Zn2YSbO6 in R3; SevenNet-0 (machine-learned potential); elastic constant C44: 58.26 GPa; Poisson's ratio from the Hill-averaged bulk and shear moduli: 0.324; polycrystalline longitudinal sound velocity: 6.125 km s⁻¹; speed of sound (shear waves, polycrystal): 3.129 km s⁻¹; Debye characteristic temperature from elastic data: 451.6 K
Na3Rb2CsSb2 in R-3m; MACE-MPA-0 (machine-learned potential); elastic constant C44: 7.44 GPa; Poisson's ratio from the Hill-averaged bulk and shear moduli: 0.299; polycrystalline longitudinal sound velocity: 2.558 km s⁻¹; speed of sound (shear waves, polycrystal): 1.368 km s⁻¹; Debye characteristic temperature from elastic data: 128.1 K
chalcopyrite magnesium silicon phosphide in I-42d; r2SCAN; elastic constant C44: 57.46 GPa; Poisson's ratio from the Hill-averaged bulk and shear moduli: 0.293; polycrystalline longitudinal sound velocity: 7.580 km s⁻¹; speed of sound (shear waves, polycrystal): 4.101 km s⁻¹; Debye characteristic temperature from elastic data: 495.7 K
Ti2NiAl8 in P4/mmm; MACE-MPA-0 (machine-learned potential); elastic constant C44: 81.47 GPa; Poisson's ratio from the Hill-averaged bulk and shear moduli: 0.249; polycrystalline longitudinal sound velocity: 7.511 km s⁻¹; speed of sound (shear waves, polycrystal): 4.342 km s⁻¹; Debye characteristic temperature from elastic data: 578.8 K
Rh3Au in P-6m2; PET-OMat-S (machine-learned potential); elastic constant C44: 37.84 GPa; Poisson's ratio from the Hill-averaged bulk and shear moduli: 0.356; polycrystalline longitudinal sound velocity: 4.492 km s⁻¹; speed of sound (shear waves, polycrystal): 2.124 km s⁻¹; Debye characteristic temperature from elastic data: 287.7 K
CuK4TlO2S in P4/mmm; MACE-MPA-0 (machine-learned potential); elastic constant C44: 4.20 GPa; Poisson's ratio from the Hill-averaged bulk and shear moduli: 0.348; polycrystalline longitudinal sound velocity: 3.267 km s⁻¹; speed of sound (shear waves, polycrystal): 1.577 km s⁻¹; Debye characteristic temperature from elastic data: 174.2 K
Pb2Pt2Pd in R-3m; PET-OMat-S (machine-learned potential); elastic constant C44: 30.64 GPa; Poisson's ratio from the Hill-averaged bulk and shear moduli: 0.417; polycrystalline longitudinal sound velocity: 2.958 km s⁻¹; speed of sound (shear waves, polycrystal): 1.113 km s⁻¹; Debye characteristic temperature from elastic data: 134.8 K
SrBaSe2O8 in R-3; MACE-MPA-0+D3(BJ) (machine-learned potential); elastic constant C44: 32.14 GPa; Poisson's ratio from the Hill-averaged bulk and shear moduli: 0.316; polycrystalline longitudinal sound velocity: 4.042 km s⁻¹; speed of sound (shear waves, polycrystal): 2.097 km s⁻¹; Debye characteristic temperature from elastic data: 277.6 K
GaHg2CuS4 in I-4; PET-OMat-S (machine-learned potential); elastic constant C44: 34.30 GPa; Poisson's ratio from the Hill-averaged bulk and shear moduli: 0.324; polycrystalline longitudinal sound velocity: 3.904 km s⁻¹; speed of sound (shear waves, polycrystal): 1.994 km s⁻¹; Debye characteristic temperature from elastic data: 235.0 K
MgNaCsSe2 in I-4m2; PET-OMAD-S (machine-learned potential); elastic constant C44: 7.27 GPa; Poisson's ratio from the Hill-averaged bulk and shear moduli: 0.256; polycrystalline longitudinal sound velocity: 3.068 km s⁻¹; speed of sound (shear waves, polycrystal): 1.757 km s⁻¹; Debye characteristic temperature from elastic data: 187.8 K
silver zinc phosphate in I-4; SevenNet-0 (machine-learned potential); elastic constant C44: 20.62 GPa; Poisson's ratio from the Hill-averaged bulk and shear moduli: 0.382; polycrystalline longitudinal sound velocity: 4.630 km s⁻¹; speed of sound (shear waves, polycrystal): 2.023 km s⁻¹; Debye characteristic temperature from elastic data: 276.9 K
Ru4MoTi3 in P4/mmm; PET-OMat-S (machine-learned potential); elastic constant C44: 104.6 GPa; Poisson's ratio from the Hill-averaged bulk and shear moduli: 0.295; polycrystalline longitudinal sound velocity: 6.288 km s⁻¹; speed of sound (shear waves, polycrystal): 3.390 km s⁻¹; Debye characteristic temperature from elastic data: 460.2 K
Au5Y in P-62m; PET-OMat-S (machine-learned potential); elastic constant C44: 7.21 GPa; Poisson's ratio from the Hill-averaged bulk and shear moduli: 0.434; polycrystalline longitudinal sound velocity: 2.863 km s⁻¹; speed of sound (shear waves, polycrystal): 0.974 km s⁻¹; Debye characteristic temperature from elastic data: 122.6 K
MoTi2B2 in P4/mbm; PET-MAD-S 1.6 (machine-learned potential); elastic constant C44: 136.3 GPa; Poisson's ratio from the Hill-averaged bulk and shear moduli: 0.204; polycrystalline longitudinal sound velocity: 7.860 km s⁻¹; speed of sound (shear waves, polycrystal): 4.790 km s⁻¹; Debye characteristic temperature from elastic data: 696.6 K
HgNaSb in P4/nmm; PET-OMat-S (machine-learned potential); elastic constant C44: 6.24 GPa; Poisson's ratio from the Hill-averaged bulk and shear moduli: 0.371; polycrystalline longitudinal sound velocity: 2.178 km s⁻¹; speed of sound (shear waves, polycrystal): 0.985 km s⁻¹; Debye characteristic temperature from elastic data: 108.0 K
SrCaSbI in R3m; PET-OMAD-S (machine-learned potential); elastic constant C44: 13.84 GPa; Poisson's ratio from the Hill-averaged bulk and shear moduli: 0.253; polycrystalline longitudinal sound velocity: 3.152 km s⁻¹; speed of sound (shear waves, polycrystal): 1.813 km s⁻¹; Debye characteristic temperature from elastic data: 182.0 K
Ta3MgB8 in P6/mmm; SevenNet-0 (machine-learned potential); elastic constant C44: 47.71 GPa; Poisson's ratio from the Hill-averaged bulk and shear moduli: 0.373; polycrystalline longitudinal sound velocity: 6.276 km s⁻¹; speed of sound (shear waves, polycrystal): 2.825 km s⁻¹; Debye characteristic temperature from elastic data: 450.5 K
Pd2Pt in I4/mmm; PET-OMAD-S (machine-learned potential); elastic constant C44: 68.42 GPa; Poisson's ratio from the Hill-averaged bulk and shear moduli: 0.400; polycrystalline longitudinal sound velocity: 4.332 km s⁻¹; speed of sound (shear waves, polycrystal): 1.769 km s⁻¹; Debye characteristic temperature from elastic data: 243.7 K
Zn3Cu2Nb in P4/mmm; PET-OMat-S (machine-learned potential); elastic constant C44: 94.52 GPa; Poisson's ratio from the Hill-averaged bulk and shear moduli: 0.327; polycrystalline longitudinal sound velocity: 4.755 km s⁻¹; speed of sound (shear waves, polycrystal): 2.413 km s⁻¹; Debye characteristic temperature from elastic data: 333.6 K
Co2MgSrSi2 in P-3m1; PET-OMat-S (machine-learned potential); elastic constant C44: 43.64 GPa; Poisson's ratio from the Hill-averaged bulk and shear moduli: 0.224; polycrystalline longitudinal sound velocity: 5.711 km s⁻¹; speed of sound (shear waves, polycrystal): 3.406 km s⁻¹; Debye characteristic temperature from elastic data: 433.0 K
OsV2 in P-3m1; PET-OMat-S (machine-learned potential); elastic constant C44: 131.4 GPa; Poisson's ratio from the Hill-averaged bulk and shear moduli: 0.298; polycrystalline longitudinal sound velocity: 5.892 km s⁻¹; speed of sound (shear waves, polycrystal): 3.158 km s⁻¹; Debye characteristic temperature from elastic data: 440.0 K
MgHg3SeTe3 in R3m; SOGGA; elastic constant C44: 10.64 GPa; Poisson's ratio from the Hill-averaged bulk and shear moduli: 0.368; polycrystalline longitudinal sound velocity: 2.933 km s⁻¹; speed of sound (shear waves, polycrystal): 1.341 km s⁻¹; Debye characteristic temperature from elastic data: 141.1 K
AuSr2P in R3m; PET-OMAD-S (machine-learned potential); elastic constant C44: 19.16 GPa; Poisson's ratio from the Hill-averaged bulk and shear moduli: 0.305; polycrystalline longitudinal sound velocity: 3.226 km s⁻¹; speed of sound (shear waves, polycrystal): 1.709 km s⁻¹; Debye characteristic temperature from elastic data: 182.4 K
Al3CuW4 in P3m1; EAM (force field); elastic constant C44: 20.60 GPa; Poisson's ratio from the Hill-averaged bulk and shear moduli: 0.358; polycrystalline longitudinal sound velocity: 3.674 km s⁻¹; speed of sound (shear waves, polycrystal): 1.730 km s⁻¹; Debye characteristic temperature from elastic data: 226.2 K
SbAlF6 in R-3; PET-OMat-S (machine-learned potential); elastic constant C44: 35.85 GPa; Poisson's ratio from the Hill-averaged bulk and shear moduli: 0.057; polycrystalline longitudinal sound velocity: 3.680 km s⁻¹; speed of sound (shear waves, polycrystal): 2.522 km s⁻¹; Debye characteristic temperature from elastic data: 331.4 K
InScTe2 in P63/mmc; MACE-MPA-0 (machine-learned potential); elastic constant C44: 20.14 GPa; Poisson's ratio from the Hill-averaged bulk and shear moduli: 0.223; polycrystalline longitudinal sound velocity: 3.117 km s⁻¹; speed of sound (shear waves, polycrystal): 1.860 km s⁻¹; Debye characteristic temperature from elastic data: 194.8 K
Rh5Mg in P-62m; SevenNet-l3i5 (machine-learned potential); elastic constant C44: 40.14 GPa; Poisson's ratio from the Hill-averaged bulk and shear moduli: 0.364; polycrystalline longitudinal sound velocity: 5.149 km s⁻¹; speed of sound (shear waves, polycrystal): 2.383 km s⁻¹; Debye characteristic temperature from elastic data: 328.0 K
YPdP in P63/mmc; PET-OMat-S (machine-learned potential); elastic constant C44: 45.28 GPa; Poisson's ratio from the Hill-averaged bulk and shear moduli: 0.321; polycrystalline longitudinal sound velocity: 5.146 km s⁻¹; speed of sound (shear waves, polycrystal): 2.641 km s⁻¹; Debye characteristic temperature from elastic data: 330.2 K
Ga2AsBi in I-42d; PET-MAD-S 1.6 (machine-learned potential); elastic constant C44: 41.66 GPa; Poisson's ratio from the Hill-averaged bulk and shear moduli: 0.237; polycrystalline longitudinal sound velocity: 3.796 km s⁻¹; speed of sound (shear waves, polycrystal): 2.228 km s⁻¹; Debye characteristic temperature from elastic data: 244.9 K
Al2In3P3Sb2 in R3m; PBEsol; elastic constant C44: 24.92 GPa; Poisson's ratio from the Hill-averaged bulk and shear moduli: 0.296; empirically predicted hardness HV: 4.231 GPa; polycrystalline longitudinal sound velocity: 4.605 km s⁻¹; speed of sound (shear waves, polycrystal): 2.479 km s⁻¹; Debye characteristic temperature from elastic data: 275.5 K
Ag2MgSiS4 in P-42m; PET-OMAD-S (machine-learned potential); elastic constant C44: 25.86 GPa; Poisson's ratio from the Hill-averaged bulk and shear moduli: 0.362; polycrystalline longitudinal sound velocity: 4.806 km s⁻¹; speed of sound (shear waves, polycrystal): 2.232 km s⁻¹; Debye characteristic temperature from elastic data: 270.8 K
Al2Mo3W3 in P-4m2; PET-OMat-S (machine-learned potential); elastic constant C44: 120.6 GPa; Poisson's ratio from the Hill-averaged bulk and shear moduli: 0.390; polycrystalline longitudinal sound velocity: 4.989 km s⁻¹; speed of sound (shear waves, polycrystal): 2.122 km s⁻¹; Debye characteristic temperature from elastic data: 285.9 K